DFT results

compound  system  method  remark  result
MeOH adsorbed on hydroxylated bixbyite In2O3(111), with 3.4 bridging OH per nm²  coverage 0.56 per nm², intact  ωB97M-V//r²SCAN+rVV10  not checked against measurements  adsorption energy (negative if bound) -1.15 eV
SiH3(NEt2) adsorbed on Si0.5Ge0.5(100)-(2×1), with one H on each dimer atom  coverage 0.82 per nm², intact  ωB97M-V//r²SCAN+rVV10  not checked against measurements; one random arrangement of the alloy  adsorption energy (negative if bound) -0.60 eV
HfCp2Cl2 adsorbed on TiN(111), with a full layer of O in the places of the next N  coverage 1.08 per nm², intact  vdW-DF2  not checked against measurements; an idealized termination; a bond of the surface opens  adsorption energy (negative if bound) -1.39 eV
N2* on NH-precovered Ru(0001), 9.8 NH nm⁻²  1.02 nm² cell  rev-vdW-DF2  this method missed its lab check on clean surfaces; the layer rearranges into a higher form than its reference, and a lower one may exist  adsorption energy (negative if bound) -0.47 eV; change in adsorption energy from the clean surface (positive if weaker) 0.27 eV
ZrF4/hydroxylated α-Al2O3(0001), bridging OH density 15.3 nm⁻²  coverage 0.73 per nm², intact  r²SCAN+rVV10  not checked against measurements  adsorption energy (negative if bound) -2.40 eV
hexafluorobutadiene adsorbed on dried amorphous SiO2, with strained, exposed Si and 1.4 free OH per nm²  coverage 0.69 per nm², intact  rev-vdW-DF2//r²SCAN+rVV10  the same calculation in r2SCAN+rVV10 missed its lab check; one small patch, and a learned potential made the glass; the surface is metastable, as it has a lower form; at best metastable, as a reacted form is lower in r2SCAN+rVV10  adsorption energy (negative if bound) -0.45 eV
MoH2Cp2 adsorbed on Si-terminated Mo5Si3(110)  -  r²SCAN+rVV10//rev-vdW-DF2  the same calculation in rev-vdW-DF2 missed its lab check  adsorption energy (negative if bound) -1.71 eV; formation energy (against Mo(s), CH4(g) and H2(g)) 11.46 eV
atomic O adsorbed on GaN(10-10), with one NH2 on each top Ga and one H on each top N  coverage 1.01 per nm²  r²SCAN+rVV10  not checked against measurements; at best metastable, as a reacted form is lower in r2SCAN+rVV10  adsorption energy (negative if bound) -2.81 eV; adsorption energy (against half a free O2 molecule) 0.02 eV
adsorbed CH2CO on Mo(111)  -  rev-vdW-DF2  this method missed its lab check  adsorption energy (negative if bound) -2.68 eV; formation energy (against CH4(g), H2O(g) and H2(g)) 1.19 eV
CH3OH adsorbed on Ir(111) precovered with 3.9 F per nm²  1.03 nm² cell  r²SCAN+rVV10//rev-vdW-DF2  the same calculation in rev-vdW-DF2 missed its lab check on clean surfaces  adsorption energy (negative if bound) -1.80 eV; change in adsorption energy from the clean surface (positive if weaker) -0.91 eV
O2 adsorbate on hydroxylated rutile SnO2(110) with surface densities of 4.7 nm⁻² terminal OH and 4.7 nm⁻² bridging OH  coverage 0.78 per nm², intact  ωB97M-V//r²SCAN+rVV10  not checked against measurements; depends on the slab's thickness  adsorption energy (negative if bound) -0.14 eV
HiPr-amd adsorbed on Si-terminated CoSi2(111)  HiPr-amd: N,N'-diisopropylacetamidine  RPBE//rev-vdW-DF2  the same calculation in rev-vdW-DF2 missed its lab check  adsorption energy (negative if bound) -0.07 eV; formation energy (against CH4(g), NH3(g) and H2(g)) 8.18 eV
AlCl2I adsorbate on the Al/Co-terminated CoAl(110) facet  -  rev-vdW-DF2  this method missed its lab check; a pose with a barely broken bond is lower; some starts fell apart, so it may be short-lived  adsorption energy (negative if bound) -2.45 eV; formation energy (against Al(s), HCl(g), HI(g) and H2(g)) -5.35 eV
4-hydroxypent-3-en-2-one adsorbed on the bare Cu(100) surface  coverage 0.99 per nm², intact  rev-vdW-DF2  the same calculation in r2SCAN+rVV10 missed its lab check  adsorption energy (negative if bound) -0.51 eV
H2S on the Si(100)-(2×1):F surface, one F on every dimer atom  coverage 0.85 per nm², intact  RPA+rSE@PBEsol//r²SCAN+rVV10  not checked against measurements  adsorption energy (negative if bound) -0.31 eV
HF adsorbed on β-Si3N4(0001) with 6.0 NH2 and 6.0 NH per nm²  coverage 0.67 per nm², intact  ωB97M-V//r²SCAN+rVV10  not checked against measurements  adsorption energy (negative if bound) -0.67 eV